First-principles data

compound & symmetry & theory & result \\
\hline
HfVFe$_{4}$ & No. 216 & r²SCAN & absorptive part of the interband relative permittivity at 0.5 eV 53; absorptive part of the interband relative permittivity at 0.75 eV 51; absorptive part of the interband relative permittivity at 1 eV 32; absorptive part of the interband relative permittivity at 1.25 eV 36; absorptive part of the interband relative permittivity at 1.5 eV 44; absorptive part of the interband relative permittivity at 2 eV 30 \\
Mg$_{5}$Ga$_{4}$ & No. 12 & r²SCAN & absorptive part of the interband relative permittivity at 0.5 eV 97; absorptive part of the interband relative permittivity at 0.75 eV 49; absorptive part of the interband relative permittivity at 1 eV 30; absorptive part of the interband relative permittivity at 1.25 eV 27; absorptive part of the interband relative permittivity at 1.5 eV 27; absorptive part of the interband relative permittivity at 2 eV 28 \\
Y$_{6}$MgZn & No. 139 & r²SCAN & absorptive part of the interband relative permittivity at 3 eV 11; absorptive part of the interband relative permittivity at 5 eV 3.9 \\
LaRh3 & P63/mmc & r²SCAN & absorptive part of the interband relative permittivity at 3 eV 17; absorptive part of the interband relative permittivity at 5 eV 8.8 \\
Sc$_{6}$Pd$_{5}$Zn & No. 65 & r²SCAN & absorptive part of the interband relative permittivity at 3 eV 5.6; absorptive part of the interband relative permittivity at 5 eV 13 \\
URuSb2 & P4/nmm & r²SCAN & absorptive part of the interband relative permittivity at 0.5 eV 64; absorptive part of the interband relative permittivity at 0.75 eV 60; absorptive part of the interband relative permittivity at 1 eV 52; absorptive part of the interband relative permittivity at 1.25 eV 34; absorptive part of the interband relative permittivity at 1.5 eV 28; absorptive part of the interband relative permittivity at 2 eV 24 \\
Sr$_{3}$Cu$_{2}$Ge$_{3}$ & No. 63 & r²SCAN & absorptive part of the interband relative permittivity at 0.5 eV 24; absorptive part of the interband relative permittivity at 0.75 eV 17; absorptive part of the interband relative permittivity at 1 eV 14; absorptive part of the interband relative permittivity at 1.25 eV 15; absorptive part of the interband relative permittivity at 1.5 eV 11; absorptive part of the interband relative permittivity at 2 eV 14 \\
YAu$_{3}$Si$_{2}$ & No. 12 & r²SCAN & absorptive part of the interband relative permittivity at 0.5 eV 66; absorptive part of the interband relative permittivity at 0.75 eV 41; absorptive part of the interband relative permittivity at 1 eV 31; absorptive part of the interband relative permittivity at 1.25 eV 30; absorptive part of the interband relative permittivity at 1.5 eV 25; absorptive part of the interband relative permittivity at 2 eV 18 \\
TiSnSe$_{2}$ & No. 194 & r²SCAN & absorptive part of the interband relative permittivity at 3 eV 8.0; absorptive part of the interband relative permittivity at 5 eV 7.9 \\
MgPd6In8 & R-3 & r²SCAN & absorptive part of the interband relative permittivity at 3 eV 14; absorptive part of the interband relative permittivity at 5 eV 6.6 \\
La2Rh2O7 & Fd-3m & r²SCAN & absorptive part of the interband relative permittivity at 0.5 eV 18; absorptive part of the interband relative permittivity at 0.75 eV 8.3; absorptive part of the interband relative permittivity at 1 eV 2.8; absorptive part of the interband relative permittivity at 1.25 eV 0.90; absorptive part of the interband relative permittivity at 1.5 eV 0.67; absorptive part of the interband relative permittivity at 2 eV 0.63 \\
YbF$_{2}$ (ytterbium(II) fluoride) & No. 136 & r²SCAN & absorptive part of the interband relative permittivity at 3 eV 2.7; absorptive part of the interband relative permittivity at 5 eV 0.31 \\
BaAuGa$_{2}$Ge & No. 99 & r²SCAN & absorptive part of the interband relative permittivity at 0.5 eV 102; absorptive part of the interband relative permittivity at 0.75 eV 52; absorptive part of the interband relative permittivity at 1 eV 33; absorptive part of the interband relative permittivity at 1.25 eV 23; absorptive part of the interband relative permittivity at 1.5 eV 19; absorptive part of the interband relative permittivity at 2 eV 13 \\
Y$_{2}$MgAl$_{2}$ & No. 127 & r²SCAN & absorptive part of the interband relative permittivity at 0.5 eV 53; absorptive part of the interband relative permittivity at 0.75 eV 55; absorptive part of the interband relative permittivity at 1 eV 35; absorptive part of the interband relative permittivity at 1.25 eV 23; absorptive part of the interband relative permittivity at 1.5 eV 14; absorptive part of the interband relative permittivity at 2 eV 15 \\
CaCuZn & No. 62 & r²SCAN & absorptive part of the interband relative permittivity at 0.5 eV 68; absorptive part of the interband relative permittivity at 0.75 eV 47; absorptive part of the interband relative permittivity at 1 eV 31; absorptive part of the interband relative permittivity at 1.25 eV 21; absorptive part of the interband relative permittivity at 1.5 eV 20; absorptive part of the interband relative permittivity at 2 eV 16 \\
NbCo$_{2}$Cu & No. 123 & r²SCAN & absorptive part of the interband relative permittivity at 0.5 eV 36; absorptive part of the interband relative permittivity at 0.75 eV 33; absorptive part of the interband relative permittivity at 1 eV 38; absorptive part of the interband relative permittivity at 1.25 eV 45; absorptive part of the interband relative permittivity at 1.5 eV 49; absorptive part of the interband relative permittivity at 2 eV 50 \\
CaPd$_{4}$Ag$_{8}$ & No. 139 & r²SCAN & absorptive part of the interband relative permittivity at 0.5 eV 70; absorptive part of the interband relative permittivity at 0.75 eV 50; absorptive part of the interband relative permittivity at 1 eV 29; absorptive part of the interband relative permittivity at 1.25 eV 16; absorptive part of the interband relative permittivity at 1.5 eV 11; absorptive part of the interband relative permittivity at 2 eV 11 \\
Li$_{6}$Ir$_{2}$Ga & No. 166 & r²SCAN & absorptive part of the interband relative permittivity at 0.5 eV 15; absorptive part of the interband relative permittivity at 0.75 eV 12; absorptive part of the interband relative permittivity at 1 eV 15; absorptive part of the interband relative permittivity at 1.25 eV 23; absorptive part of the interband relative permittivity at 1.5 eV 21; absorptive part of the interband relative permittivity at 2 eV 16 \\
La$_{4}$IrTe$_{2}$S & No. 10 & r2SCAN+rVV10 & absorptive part of the interband relative permittivity at 0.5 eV 31; absorptive part of the interband relative permittivity at 0.75 eV 15; absorptive part of the interband relative permittivity at 1 eV 7.5; absorptive part of the interband relative permittivity at 1.25 eV 5.0; absorptive part of the interband relative permittivity at 1.5 eV 5.2; absorptive part of the interband relative permittivity at 2 eV 3.9 \\
MoCr$_{3}$Ga$_{2}$C$_{2}$ & No. 156 & r²SCAN & absorptive part of the interband relative permittivity at 3 eV 15; absorptive part of the interband relative permittivity at 5 eV 14 \\
LaAuZnGa$_{2}$ & No. 119 & r²SCAN & absorptive part of the interband relative permittivity at 0.5 eV 39; absorptive part of the interband relative permittivity at 0.75 eV 27; absorptive part of the interband relative permittivity at 1 eV 22; absorptive part of the interband relative permittivity at 1.25 eV 20; absorptive part of the interband relative permittivity at 1.5 eV 15; absorptive part of the interband relative permittivity at 2 eV 18 \\
Y$_{5}$PtZn$_{4}$ & No. 123 & r²SCAN & absorptive part of the interband relative permittivity at 0.5 eV 36; absorptive part of the interband relative permittivity at 0.75 eV 28; absorptive part of the interband relative permittivity at 1 eV 24; absorptive part of the interband relative permittivity at 1.25 eV 21; absorptive part of the interband relative permittivity at 1.5 eV 19; absorptive part of the interband relative permittivity at 2 eV 14 \\
HfMoCo$_{4}$ & No. 216 & r²SCAN & absorptive part of the interband relative permittivity at 3 eV 26; absorptive part of the interband relative permittivity at 5 eV 7.5 \\
Hf$_{2}$Pd$_{6}$Au & No. 12 & r²SCAN & absorptive part of the interband relative permittivity at 3 eV 18; absorptive part of the interband relative permittivity at 5 eV 9.8 \\
MgZr5N6 & C2/m & r²SCAN & absorptive part of the interband relative permittivity at 0.5 eV 4.6; absorptive part of the interband relative permittivity at 0.75 eV 22; absorptive part of the interband relative permittivity at 1 eV 46; absorptive part of the interband relative permittivity at 1.25 eV 24; absorptive part of the interband relative permittivity at 1.5 eV 9.4; absorptive part of the interband relative permittivity at 2 eV 2.9 \\
Co$_{2}$NiRh & No. 51 & r²SCAN & absorptive part of the interband relative permittivity at 3 eV 15; absorptive part of the interband relative permittivity at 5 eV 4.9 \\
Sc$_{4}$In$_{2}$O & No. 139 & r²SCAN & absorptive part of the interband relative permittivity at 3 eV 12; absorptive part of the interband relative permittivity at 5 eV 8.3 \\
Sr$_{2}$IrAgC & No. 123 & r²SCAN & absorptive part of the interband relative permittivity at 0.5 eV 8.3; absorptive part of the interband relative permittivity at 0.75 eV 4.2; absorptive part of the interband relative permittivity at 1 eV 6.8; absorptive part of the interband relative permittivity at 1.25 eV 15; absorptive part of the interband relative permittivity at 1.5 eV 19; absorptive part of the interband relative permittivity at 2 eV 12 \\
LiCu$_{6}$Al & No. 187 & r²SCAN & absorptive part of the interband relative permittivity at 0.5 eV 53; absorptive part of the interband relative permittivity at 0.75 eV 39; absorptive part of the interband relative permittivity at 1 eV 23; absorptive part of the interband relative permittivity at 1.25 eV 26; absorptive part of the interband relative permittivity at 1.5 eV 31; absorptive part of the interband relative permittivity at 2 eV 9.5 \\
Ca$_{2}$Rh$_{2}$Zn & No. 71 & r²SCAN & absorptive part of the interband relative permittivity at 0.5 eV 36; absorptive part of the interband relative permittivity at 0.75 eV 27; absorptive part of the interband relative permittivity at 1 eV 17; absorptive part of the interband relative permittivity at 1.25 eV 23; absorptive part of the interband relative permittivity at 1.5 eV 16; absorptive part of the interband relative permittivity at 2 eV 13 \\
SrY$_{2}$Rh$_{9}$ & No. 166 & r²SCAN & absorptive part of the interband relative permittivity at 3 eV 15; absorptive part of the interband relative permittivity at 5 eV 6.0 \\
BaAgAu2Sn & I-4m2 & r²SCAN & absorptive part of the interband relative permittivity at 0.5 eV 45; absorptive part of the interband relative permittivity at 0.75 eV 30; absorptive part of the interband relative permittivity at 1 eV 32; absorptive part of the interband relative permittivity at 1.25 eV 23; absorptive part of the interband relative permittivity at 1.5 eV 19; absorptive part of the interband relative permittivity at 2 eV 16 \\